DFT results

According to PBEsol, cubic Au2Ga (space group Fm-3m) has a single-crystal elastic constant C44 of 18.06 GPa, a ν (Hill average) of 0.461, a v_L (polycrystal) of 3.121 km s⁻¹, a transverse sound velocity v_t of the polycrystalline aggregate of 0.843 km s⁻¹ and a Debye temperature from elastic wave velocities of 108.1 K. According to r²SCAN, rhombohedral Ba2PtNi3 (space group R-3m) (uniaxially strained by +1% along [0001]) has an average lateral strain of -0.365 %. At the AM05 level, AgAlSe2 (space group P42/m) shows a compression modulus of 9 GPa. At the HSE06 level, monoclinic Rb2Li4Ac2BiSb3 (space group Cm) shows a lattice parameter a of 20.89 angstrom, a cell parameter along the b axis of 4.847 angstrom, a c of 8.392 angstrom, a ρ of 5.235 g/cm^3, a mean NN distance of 3.062 angstrom and a β (conventional cell) of 113.7 deg. According to vdW-DF-C09, tetragonal K2CdTiO4 (space group I-4) (+2.25% shear deformation between [001] and [110]) (remark: doubtful: the differences between the cells may be largely numerical noise or rounding) has a conduction-band effective mass of 0.69 m0. At the rMS-RPBEl level, orthorhombic CoIr2Ni3GeSi5 (space group Pmm2) (remark: doubtful: it includes the strain energy of another functional's geometry) shows a heat of formation of -0.40 eV/atom. At the revTPSS level, tetragonal Cs5AuO2Te (space group P4/mmm) (uniaxially strained by -1.5% along [001]) shows an onset of the high-absorption region (α ≥ 10/μm) of 2.787 eV, a reflectance at 589 nm of 13.92 %, a RI at 589 nm of 2.189, a k at 589 nm of 0.054, a RI at 193 nm of 1.470 and a k at 193 nm of 0.998. At the r2SCAN+rVV10 level, hexagonal LaPd (space group P63/mmc) shows an average DOS within approximately ±0.2 eV of the Fermi level of 0.664 states/eV per atom and a Fermi velocity averaged over the Fermi surface of 4.605 10⁵ m/s. According to r2SCAN+rVV10, monoclinic MoSeTe (space group Cm) ((100)-plane biaxial strain: -1%) has an E(ε) − E(0) of 2.909 meV per atom and a half-trace of the in-plane stress tensor (compression negative) of -1.898 GPa. At the r²SCAN level, tetragonal La2FeIr4Si3 (space group P-4m2) (remark: not the ground state) shows a heat of formation of -0.96 eV/atom. According to HSE06+D3(BJ), monoclinic C7H3F2Sb (space group P21/m) has a volume of 12.7 Å^3/atom. According to HSE06, trigonal LiRhSe2 (space group P-3m1) (at 8 GPa) has a calculated E_g of 1.02 eV. At the HSE06 level, FeCoMn (space group Pnma) (+1% uniaxial strain along [010]) shows a volume of 9.8 Å^3/atom. At the AK13 level, orthorhombic BaNiO2 (space group Cmcm) ((100)-plane biaxial strain: +1.6%) (remark: doubtful) shows a hole effective mass (harmonic mean over directions) of 1.805 m0. At the HSE06 level, In3Al3P2As4 (space group P3m1) shows a calculated minimum direct band gap of 1.352 eV and a median optical transition energy of 4.811 eV. According to SCAN, monoclinic LiSeAsS (space group Cm) ((100)-plane biaxial strain: +1%) has a calculated minimum direct band gap of 0.767 eV.